Computed values

* Pca2₁ Hf₀.₅Zr₀.₅O₂ with 3.12% Mg on cation sites, compensated by vacancies on 1.56% of O sites, (111) film, +1% biaxial strain, Zr₁₆Hf₁₅MgO₆₃ SQS cell, homogeneous polarization switching via Pbcm with O crossing the cation planes: DFT-PBEsol (remark: the same calculation in r2SCAN+rVV10 missed its lab check; real films switch at far lower fields) intrinsic coercive field from the maximum slope of the switching path, forward 16.9 MV/cm, intrinsic E_c from the steepest slope of the path (backward) 16.2 MV/cm
* disilicon dinitride oxide (Si₂N₂O) [Cmc2₁, No. 36], vacancy on the Si sublattice (V_Si), charge +1, spin 1/2, about C1 symmetry, nucleus: Si with 1 O at 1.62 Å and 3 N at 1.72 to 1.73 Å, 3.42 Å from the atom with the most spin: r²SCAN on HSE06 geometries (remark: the state is in doubt; the isotropic part lacks core polarization) isotropic ²⁹Si hyperfine parameter A_iso 9.26 MHz, anisotropic ²⁹Si hyperfine constant b (A∥ = a + 2b) -0.27 MHz
* a 3-atom Co cluster on bare NiSi(010), in the setting Pnma, whose b is the shortest axis, lowest form found, including any reaction with the surface: r²SCAN+rVV10 (remark: this method missed its lab check; may include a change of the surface itself; it reacts with the surface, and a lower structure may well be missing; the thin slab distorts; the surface is metastable, as it has a lower form; the reference is hcp Co, though this method puts fcc lower) E_f/atom, referenced to the bulk metal -0.19 eV
* 4H-carborundum, Sn on the C site (Sn_C), Wyckoff 2b site, 4-fold coordinated by Si, mean neighbour distance 1.88 Å: DD-RSH-CAM minimum Sn–Si interatomic distance in charge state +3 2.32 Å, displacement of Sn from the lattice site in charge state +3 0.08 Å, minimum Sn–Si interatomic distance in charge state +2 2.31 Å, displacement of Sn from the lattice site in charge state +2 0.07 Å, minimum Sn–Si interatomic distance in charge state +1 2.31 Å, displacement of Sn from the lattice site in charge state +1 0.04 Å
* otherwise H-saturated Si(110), reaction H2O(g) → OH* + H* (dissociative adsorption) at two bonded surface atoms (bare Si and bare Si), surface supercell of 1.25 nm²: HSE06-D3(BJ)//r²SCAN+rVV10 with a ωB97M-V cluster correction (remark: r2SCAN+rVV10 missed its lab check on barriers) activation energy with respect to the adsorbed reactant 0.74 eV, saddle-point energy relative to the separated reactants -0.23 eV, reverse barrier 2.64 eV
* the transition state of the gas-phase ligand exchange Cu(iPr-amd) + SiH2Cl2 → CuCl + SiH2ClN(C(CH3)(NCH(CH3)2))(CH(CH3)2), singlet path; iPr-amd: N,N'-diisopropylacetamidinate: ωB97X-D3(BJ) modulus of the imaginary frequency ω‡ 95 1/cm, bond length d_Cu–Si of the additional bond between the two reacting species 2.35 Å, Mayer bond order of the additional Cu–Si bond between the two reactants 0.51, bond length d_Cu–H of the additional bond between the two reacting species 1.57 Å, Mayer bond order of the additional Cu–H bond between the two reactants 0.41, overall charge on the first reactant's atoms by Hirshfeld (stockholder) partitioning 0.12 e
* Al₃Ru₂ [I4/mmm, No. 139], Ni on the Al site (Ni_Al), Al 4e site: r²SCAN + defect scattering theory (remark: not checked against measurements; it's magnetic in only some functionals) orientationally averaged specific residual resistivity (dilute limit) 24.0 μΩ cm per at.%, dρ_0,a/dc (c → 0) 7.51 μΩ cm per at.%, specific residual resistivity along the c axis (dilute limit) 57.0 μΩ cm per at.%
* gas-phase dissociative electron attachment e⁻ + Ru(dmae) → Ru + dmae⁻, dmae: 2-dimethylaminoethoxo: B2GP-PLYP-D3(BJ)//ωB97X-D3(BJ) (remark: not checked against measurements; a ground state's spin is unsure; spin-contaminated; an atom's spin-orbit lowering may be too small) thermochemical threshold E_th(0 K) 1.52 eV
* Ge(111):H (1 H per top Ge), etch step (*Ge)3GeH + HF(g) → (*Ge)2GeHF + *GeH (HF breaking the Ge-Ge back bond), in-plane cell area of 1.25 nm²: r²SCAN+rVV10 (remark: not checked against measurements) energy of adsorption before reaction (negative = favourable) -0.16 eV, reaction energy from separated reactants to product 0.58 eV
* amorphous InGaZnO₄, O atom (bonded to 2 In, 1 Ga and 1 Zn; 3.11 Å from the defect) at an O vacancy holding one H (charge +1; as H on metal; the missing O was bonded to 1 Ga and 3 Zn; nearest metals Zn at 1.8 Å, Zn at 1.9 Å, Zn at 2.6 Å, Ga at 3.0 Å and In at 3.4 Å): HSE06 on r²SCAN geometries (remark: such values missed their lab check; a learned potential made the glass) C_Q (e²qQ/h) of ¹⁷O -3.13 MHz
* In₂AuNa [Cmcm, No. 63], at the r2SCAN equilibrium geometry, lattice constants ordered a < c < b: DFT-PBEsol product of bulk resistivity and electron mean free path for current along a, with constant mean free path 15.4 ×10⁻¹⁶ Ω m², ρ₀λ product along b (constant mean free path approximation) 24.0 ×10⁻¹⁶ Ω m², resistivity–mean free path product for transport along c, constant-λ approximation 14.3 ×10⁻¹⁶ Ω m², ratio λ/⟨σ⟩ of mean free path to direction-averaged conductivity (constant λ) 17.0 ×10⁻¹⁶ Ω m²
* dissociation of N₂H₂ into N₂H and H in the gas phase, parent molecule: diazene: CCSD(T)//ωB97X-D3(BJ) (remark: not checked against measurements) dissociation energy at 0 K 2.67 eV
* Si₀.₅Ge₀.₅(100) surface with OH on the Si atom and H on the Ge atom of every dimer, on alternating sides of the dimer row, etch step (*Ge)(*GeH)(*Si)Si(OH) + HF(g) + HF(g) → (*GeH)(*Si)SiF(OH) + *GeH + HF(g) (HF breaking the Si-Ge back bond, with a second HF as the proton's relay), 1.22 nm² surface cell, reaction at Si breaking its 2.39 Å bond, initial-state bond distances 1.66 Å (O), 2.36 Å (Si), 2.39 Å (Ge) and 2.47 Å (Ge): transition-state theory on r²SCAN+rVV10 (remark: this method missed its lab check on barriers; one random arrangement of the alloy) log10 of the rate constant in s⁻¹ for reaction from the adsorbed state at 25 °C -12.8, log10 of the rate constant in s⁻¹ for reaction from the adsorbed state at 250 °C -1.8, log10 of the rate constant in s⁻¹ for reaction from the adsorbed state at 600 °C 4.1
* SiCl3OC(CH3)(CHC(CH3)(O)) adsorbed on Si-terminated NiSi2(111): detailed balance with unit sticking on rev-vdW-DF2 (remark: this method missed its lab check on binding energies; a lower, chelated state may have been missed) common logarithm of the desorption rate coefficient k_des in s⁻¹ at 200 °C 2.3, common logarithm of the desorption rate coefficient k_des in s⁻¹ at 300 °C 5.2, common logarithm of the desorption rate coefficient k_des in s⁻¹ at 400 °C 7.3
* one extra H2O molecule (intact or dissociated into two OH groups) in amorphous In-Ga-Zn-O (In:Ga:Zn = 5:1:3), at a site beside a void where it rests at charge 0 as two hydroxyls, with O bonded to Zn at 2.06 Å, In at 2.23 Å, In at 2.24 Å, and O bonded to Zn at 2.08 Å, In at 2.15 Å, In at 2.51 Å, Fermi level at the conduction band minimum, against water vapour: DFT-r2SCAN (remark: a learned potential made the glass; not checked against measurements, and a related check on crystals missed; without dispersion; one site in one model) E_form, charge state 0 -1.04 eV
* wurtzite gallium mononitride, N-on-Ga antisite (N_Ga), charge +3, spin 1/2, about Cs symmetry, nucleus: Ga with 4 N at 1.93 to 1.97 Å, 4.96 Å from the atom with the most spin: PBEsol on HSE06 geometries (remark: rough, as it's sensitive to the k-mesh; the isotropic part lacks core polarization) A_iso(⁶⁹Ga) -6.13 MHz, ⁶⁹Ga anisotropic hyperfine parameter b (A∥ = a + 2b) 0.61 MHz